DFT results

trigonal ordered Cd0.5Mg0.5O in P3m1 was studied in DFT-PBE, where its minimum optical phonon frequency ω_min at the Γ point (imaginary modes negative) equals 94.63 cm-1.
Within DFT-PBE, RhNiAl2 in P4/mmm (at 1.5 GPa) is found to have a minimum optical phonon frequency ω_min at the Γ point (imaginary modes negative) of 148.3 cm-1.
Ga2AlP2N in P3m1 was studied in MACE-MPA-0 (machine-learned potential), where its minimum optical phonon frequency ω_min at the Γ point (imaginary modes negative) equals 80.31 cm-1.
rhombohedral AlCu6Ir in R-3m was studied in SevenNet-l3i5 (machine-learned potential), where its minimum optical phonon frequency ω_min at the Γ point (imaginary modes negative) equals 56.74 cm-1.
orthorhombic NbSe4W in Cmmm was studied in PET-OMAD-S (machine-learned potential), where its minimum optical phonon frequency ω_min at the Γ point (imaginary modes negative) equals 15.97 cm-1.
Within DFT-PBE, hexagonal ordered InGa0.5Al0.5O3 in P-6m2 (uniaxial [0001] strain of -1.6%) is found to have a minimum optical phonon frequency ω_min at the Γ point (imaginary modes negative) of 86.97 cm-1, an orientationally averaged electronic relative permittivity ε_r,∞ of 4.263 and an orientationally averaged refractive index in the long-wavelength limit of 2.065.
An ultrathin sheet of AlI2Pd5 (in-plane uniaxial ε = +1.5%, ⊥ shortest lattice translation) was studied in DFT-r2SCAN, where its minimum optical phonon frequency ω_min at the Γ point (imaginary modes negative) equals 56.27 cm-1.
Within DFT (LDA), trigonal AlGaInSb3 in P3m1 is found to have a minimum optical phonon frequency ω_min at the Γ point (imaginary modes negative) of 34.59 cm-1.
Within PET-OMat-S (machine-learned potential), tetragonal ordered Mg1.5Cd1.5P2 in P-42m is found to have a minimum optical phonon frequency ω_min at the Γ point (imaginary modes negative) of -68.77 cm-1.
cubic AgCl6Cs2Sc in Fm-3m was studied in DFT-PBEsol, where its minimum optical phonon frequency ω_min at the Γ point (imaginary modes negative) equals 41.59 cm-1.
Within PET-OMAD-S (machine-learned potential), hexagonal Mg2Ni3O8 in P63mc is found to have a minimum optical phonon frequency ω_min at the Γ point (imaginary modes negative) of 87.63 cm-1.
GaNbC2 in P63mc (on the lattice of GaVC2) was studied in SevenNet-l3i5 (machine-learned potential), where its minimum optical phonon frequency ω_min at the Γ point (imaginary modes negative) equals 38.28 cm-1.
Within MACE-MPA-0 (machine-learned potential), WN in P63/mmc is found to have a minimum optical phonon frequency ω_min at the Γ point (imaginary modes negative) of 116.8 cm-1.
Within DFT-PBEsol, NaMgF3 in Pm-3m (remark: doubtful: two programs disagree under PBEsol) is found to have a minimum optical phonon frequency ω_min at the Γ point (imaginary modes negative) of -49.71 cm-1.
Within DFT-r2SCAN, tetragonal Ag2P2Y in I4/mmm is found to have a minimum optical phonon frequency ω_min at the Γ point (imaginary modes negative) of 42.58 cm-1.
tetragonal Ga5In2N7 in I-4m2 was studied in SevenNet-0+D3(BJ) (machine-learned potential), where its minimum optical phonon frequency ω_min at the Γ point (imaginary modes negative) equals 71.15 cm-1.